DFT results

## Ti2Ag2NiCuZn2 [P-4m2]
HSEsol+SOC results
atomic volume: 14 Å³ per atom